Calculated properties

Crystal	Symmetry	Functional	Zirconium 4d density of states at the Fermi energy per eV per zirconium atom	Rhodium 4d density of states at the Fermi energy per eV per rhodium atom	Palladium 4d density of states at the Fermi energy per eV per palladium atom
Zr4RhPd	P4/mcc	r²SCAN	1.34	0.47	0.16